Computed values

At the rev-vdW-DF2 level, the reaction Mo(cyclo[CCHCHCHCH])* → Mo* + cyclo[CCHCHCHCH]* on Si-terminated tetragonal MoSi2(112) (remark: this method puts whole depositions too far uphill) shows a ΔE of reaction with adsorbates at infinite separation of 2.08 eV.
At the PBEsol + defect scattering theory level, a substitutional Cd atom (Cd_Nb) in Nb (#229) shows a Δρ_0/c in the dilute limit of 4.30 μΩ cm per at.%.
At the LDA level, antipolar orthorhombic (Pbca) ZrO2 with V on 12.5% of the cation sites and compensating vacancies on 3.12% of the cation sites (stress-free, one quasi-random Zr27V4O64 cell) (remark: not checked against measurements) shows an energy relative to the polar orthorhombic Pca2_1 phase of 26.8 meV per formula unit.
At the rev-vdW-DF2 level, solid Li2(diglyme)(hfac)2(H2O) (molecular crystal, space group P-1, 2 formula units per primitive cell, an ordered model of a disordered crystal) shows a d_avg(Li–O) of 2.039 Å, a minimum intermolecular O–H distance of 1.80 Å, a minimum intermolecular C–H distance of 2.67 Å, a minimum intermolecular F–H distance of 2.39 Å and a minimum intermolecular O–Li distance of 3.57 Å.
At the HSE06 level, an O vacancy near the interface of amorphous SiO2 on amorphous InGaZnO4 (model 2) (1.8 Å into the amorphous SiO2 from interface 2, at a site bonded to 1 In + 1 Si, Fermi level at the VBM of amorphous InGaZnO4, against O2 molecules) (remark: one site in one model; not converged with the cell's size; not checked against measurements) shows a defect formation energy in charge state +2 of -1.17 eV.
According to G0W0@r2SCAN + r2SCAN relaxation energies, a substitutional Ir impurity at the Si site (Ir_Si) in ordered Ge0.25Si0.75 (#115) (an ordered alloy, on the 1c site with 4 Si neighbours at a mean 2.36 Å) (remark: spin-orbit coupling matters here, and is left out; less sure for a partly filled d or f shell; not converged with the cell's size; not checked against measurements) has a (+/0) thermodynamic transition level above the valence band edge of 0.53 eV.
According to PBEsol on r2SCAN geometries, tellurium on the copper sublattice at the γ_us configuration for (111) slip by 1/6[11-2] in Cu (#225) (remark: not checked against measurements) has a ΔE_seg (site adjacent to the fault plane, nearest position, negative = segregation favored) of -0.218 eV.
At the PBEsol level, polar orthorhombic (Pca21) HfO2 with Lu on 12.5% of the cation sites and Nb on 12.5% of the cation sites (stress-free, one quasi-random Hf24Lu4Nb4O64 cell, single domain, axis 1 the long one and 3 along the polarization as counted from fluorite) (remark: not checked against measurements) shows a piezoelectric modulus e33 of -1.39 C/m², a piezoelectric modulus e31 of -1.85 C/m², a piezoelectric modulus e32 of -1.53 C/m², a piezoelectric modulus e15 of -0.29 C/m² and a piezoelectric modulus e24 of 0.77 C/m².
At the HSE06 level, a substitutional O impurity at the C site (O_C) in 3C-SiC (in its lowest form at each charge) (remark: not checked against measurements) shows a relaxation volume in charge state 0 of 0.5 Å3, a strain derivative of the formation energy in charge state 0 under tensile biaxial strain in the (001) plane of -9 meV/%, a minimum ∂E_form/∂ε over orientations, uniaxial tension along [110] with lateral relaxation, charge state 0 of -42 meV/% and a strain derivative of the defect formation energy for uniaxial stress along [110] (tensile strain positive), charge state 0, maximum over defect orientations of 33 meV/%.
According to r2SCAN + a Boltzmann size-effect model, Ti2SnC MAX phase ((11-20) top surface, current in that plane and perpendicular to [1-100], single crystal with fully diffuse surfaces) (remark: not checked against measurements; its bulk resistivity comes from a calculation that missed its lab check) has a ρ_film (5 nm, 295 K) of 42.6 μΩ-cm, a ρ_film (10 nm, 295 K) of 35.8 μΩ-cm and a ρ_film (20 nm, 295 K) of 31.8 μΩ-cm.
At the optB88-vdW//rev-vdW-DF2 level, O-precovered Rh(111) (7.9 × 10¹⁴ O cm⁻²): H2* → 2 H* (1.01 nm² cell) (remark: the same calculation in rev-vdW-DF2 missed its lab check on clean surfaces' barriers; the layer rearranges into a higher form than its reference, and a lower one may exist; the search may have missed a lower arrangement of the layer; getting through the layer probably has a higher barrier; it binds differently on the clean surface) shows an E_TS(covered) − E_TS(clean), both relative to the gas phase of 0.62 eV.
According to r2SCAN, amorphous Al2O3 with one added Sn atom (charge 0, mean over cells' lowest sites) (remark: not checked against measurements; a learned potential made the glass) has an insertion energy relative to bulk Sn of 3.13 eV and a solution energy relative to a free Sn atom of 0.01 eV.
At the r2SCAN level, a single N-for-O substitution in an amorphous oxide with cation composition In:Ga:Zn = 1:2:1 (at an O site originally bonded to Ga at 1.85 Å, Zn at 1.94 Å, In at 2.27 Å, Fermi level at the conduction band minimum, against ½N2 and ½O2) (remark: a learned potential made the glass; not checked against measurements, and a related check on crystals missed; a single hole may be bound too weakly; one site in one model) shows a formation energy in charge state 0 of 4.30 eV.
According to HSE06 on r2SCAN geometries, an O atom (bonded to 1 In and 3 Zn; 3.49 Å from the defect) at interstitial H (charge +1; as a hydroxyl; nearest metals Ga at 2.3 Å, Zn at 2.4 Å, Ga at 2.8 Å, In at 3.1 Å and Zn at 3.2 Å) in non-crystalline In–Ga–Zn oxide with [In]:[Ga]:[Zn] = 4:2:3 (remark: such values missed their lab check; a learned potential made the glass) has a C_Q(¹⁷O) of 2.77 MHz.
According to r2SCAN ΔSCF on r2SCAN+rVV10 geometries, a C atom (in C3NiO3; bonded to O and Ni, and to Ru of the surface; one of 2 alike) of the adsorbed product of the step Ni(CO)4 → Ni(CO)3* + CO* on adsorbate-free Ru(0001) (coverage 0.99 per nm²) (remark: not checked against measurements; the product may have lower forms) has a carbon 1s binding energy plus the work function of the adsorbate-free surface, relative to the 1s binding energy of carbon bonded to oxygen and nickel in Ni(CO)4 vapor of -3.35 eV, an initial-state part of the C 1s shift (relative to C bonded to O and Ni in gaseous Ni(CO)4, after adding the adsorbate-free surface's work function) of -0.07 eV and a final-state (screening) part of the C 1s shift (relative to C bonded to O and Ni in gaseous Ni(CO)4, after adding the adsorbate-free surface's work function) of -3.28 eV.
At the r2SCAN level, m-Hf0.5Zr0.5O2 (space group P21/c) with substitutional La at 6.25% and Ga at 6.25% of cation sites plus charge-compensating vacancies at 3.12% of O sites (stress-free, one quasi-random Hf14Zr14La2Ga2O62 cell) (remark: not checked against measurements) shows an energy relative to the polar orthorhombic Pca2_1 phase of -29.3 meV per formula unit.
At the r2SCAN-D4//PBE0-D3(BJ) level, the gas-phase reaction [GaMe2(vinyl)]2 → 2 GaMe2(vinyl) (remark: not checked against measurements) shows an enthalpy of dissociation at 298 K of 79.2 kJ/mol.
At the HSE06 level, a complex of a substitutional N impurity at the O site and a substitutional N impurity at the O site (N_O–N_O) in ZnO (charge -1, spin 1/2, about Cs symmetry, nucleus: Zn with 1 N at 1.93 Å and 3 O at 2.00 to 2.02 Å, 1.93 Å from the atom with the most spin) (remark: the isotropic part lacks core polarization) shows a ⁶⁷Zn A-tensor principal value closest to zero of -14.2 MHz, an intermediate-magnitude principal value of the ⁶⁷Zn hyperfine tensor of -17.2 MHz and a largest-magnitude principal value of the ⁶⁷Zn hyperfine tensor of -18.3 MHz.
According to LDA, wurtzite Al0.75Sc0.25N with Si on 6.25% of the cation sites and compensating vacancies on 2.08% of the cation sites ((0001) film at 0% biaxial strain, one quasi-random Al32Sc12Si3N48 cell) (remark: not checked against measurements) has a √(C_33^D/ρ) of 8.98 km s⁻¹.
According to rev-vdW-DF2, the band of the O-H stretch of hydrogen-bonded OH bonded to Si (the lower in wavenumber of 2 such; one mode per cell) at the reacting site after the step O-H* + O-Hf(C5H5)(NMe2)2* → (O)2Hf(C5H5)(NMe2)* + HNMe2 (earlier: HfCp(NMe2)3 binds at O-H and loses NMe2 as HNMe2) on amorphous SiO2 surface model (OH coverage = 4.1 nm⁻²) (1.5 nm² cell) (remark: not checked against measurements; one small patch, and a learned potential made the glass; the product may have lower forms) has an absolute IR intensity A per cell (E-field perpendicular to the surface) of 350 km/mol.
At the DLPNO-CCSD(T)/CBS//B3LYP-D4 plus ωB97M-V/SMD solvation level, Si(SiH3)3-Cl + H2O (aqueous Si-Cl cleavage assisted by HF, cluster model of halogen-etched Si) (3 further explicit waters, etchant at 1 mol/L, associative path) (remark: this method missed its lab check; the vibrations don't confirm a saddle) shows a Δ‡G at 25 °C (greatest increase from the reactants or any preceding local minimum) of 47.9 kJ/mol and a log₁₀(k_TST/s⁻¹) per bond (25 °C, [etchant] = 1 M) of 4.4.
At the HSE06+rVV10 on r2SCAN+rVV10 geometries level, single Pt atom on free-standing monolayer 1H-WSe2 with a V_WSe3 vacancy complex (one W and three neighbouring Se, cut from the upper face) (where it lands from above, in a periodic sheet of 77 atoms) shows an energy of the highest occupied state referenced to the atom-side vacuum level of -5.52 eV and an E_LUMO − E_vac (atom side) of -4.72 eV.
At the r2SCAN+rVV10 level, rutile TiO2 with 1 Mg for Ti and 1 O vacancy in 12 formula units (lowest arrangement found, stress-free, space group Pm) (remark: not checked against measurements) shows an average Ti bond length of 1.939 Å, a shortest bond distance involving titanium of 1.746 Å, a Ti effective coordination number of 5.6, a largest deviation of Ti from its ideal lattice site of 0.38 Å, an average Mg bond length of 1.981 Å and a shortest bond distance involving magnesium of 1.944 Å.
At the HSE06 level, substitutional Pb on the S site in freestanding 2H-WS2 monolayer (remark: such sites, shapes and spins missed their lab check) shows a spin magnetic moment per supercell, charge state 0 of 2 μ_B, a distance from Pb to the nearest W atom, charge state q = 0 of 3.06 Å, a Pb Bader charge, charge state 0 of 0.58 e, a spin magnetic moment per supercell, charge state -1 of 1 μ_B, a distance from Pb to the nearest W atom, charge state q = -1 of 2.99 Å and a Pb Bader charge, charge state -1 of 0.41 e.
According to r2SCAN+rVV10, one N2 molecule in a-SiC:H (42 at.% H, Si40C44H60) (at one cell's lowest site, centred 2.9 Å from the nearest atom of the undisturbed glass, closest contact N to H 2.61 Å) (remark: not checked against measurements; the glass is a bond-switching model) has a solution energy (relative to the free gas, negative if bound) of -0.32 eV and a ΔZPE of dissolution of 0.02 eV.
According to r2SCAN+rVV10, the Wulff shape of monoclinic (P21/c) ZrO2 (with water at a chemical potential of -1.5 eV from a free molecule's energy at 0 K, built from the faces (-101), (-111), (001), (010), (011), (100), (101), (110), (111)) (remark: not checked against measurements) has an area share of the (-111) faces of 32 %, an area share of the (111) faces of 23 %, an area share of the (001) faces of 11 %, an area share of the (100) faces of 6 %, an area share of the (010) faces of 6 % and an area share of the (-101) faces of 3 %.
At the PBEsol level, Ir_6/TiC(100) (clean surface) (unreacted with the surface) (remark: the same calculation in r2SCAN+rVV10 missed its lab check; a larger cell may hold a lower, longer shape) shows an energy of the heaped or upright form less the flat-lying form of 1.18 eV.
According to LAK on r2SCAN geometries, a Zn atom (bonded to 5 O at 1.96 to 2.24 Å) in non-crystalline In–Ga–Zn oxide with [In]:[Ga]:[Zn] = 2:1:2 (defect-free, quenched sample 2) (remark: such values missed their lab check; a learned potential made the glass) has a C_Q(⁶⁷Zn) of -21.5 MHz.
According to HSE06, interstitial Co in monoclinic HfO2 (P21/c) (in its lowest form at each charge) (remark: the supercell may bias an open shell's anisotropy; not checked against measurements) has a CTL (+3/+2) referenced to the valence band edge, cell volume changed hydrostatically by -1.5% of 1.022 eV, a CTL (+3/+2) referenced to the valence band edge, cell volume changed hydrostatically by +1.5% of 1.092 eV, a (+3/+2) charge transition level above the VBM at -2% biaxial strain in the (001) plane of 1.096 eV, a (+3/+2) charge transition level above the VBM at +2% biaxial strain in the (001) plane of 1.088 eV, an ε(+3/+2) − E_VBM under [100] uniaxial stress at -1% strain of 1.071 eV and an ε(+3/+2) − E_VBM under [100] uniaxial stress at +1% strain of 1.028 eV.
At the r2SCAN-D4//ωB97X-D3(BJ) level, the gas-phase dissociative electron attachment e⁻ + GeMe(OH)3 → GeMe(OH)2⁻ + OH (remark: not checked against measurements) shows a thermochemical threshold E_th(0 K) of 2.63 eV.
According to r2SCAN+rVV10, pseudomorphic palladium on molybdenum (110) (3 monolayers) has an electron work function of 5.22 eV, a shortest distance between the first layer and substrate Mo atoms of 2.69 Å, a q_Bader per atom (first layer) of -0.28 e, a magnitude of the Hirshfeld spin moment per top-layer atom of 0.00 μ_B and a top-layer ε_d relative to E_F of -1.65 eV.
At the scalar-relativistic r2SCAN level, a free pair of neutral chromium and molybdenum atoms (lowest electronic state found, spin-unrestricted) shows an expectation value of the total spin-squared operator S² at r = 0.6 Å of 2.00, an expectation value of the total spin-squared operator S² at r = 0.7 Å of 0.00, an expectation value of the total spin-squared operator S² at r = 0.8 Å of 0.00, an expectation value of the total spin-squared operator S² at r = 0.9 Å of 0.00, an expectation value of the total spin-squared operator S² at r = 1 Å of 0.00 and an expectation value of the total spin-squared operator S² at r = 1.1 Å of 0.00.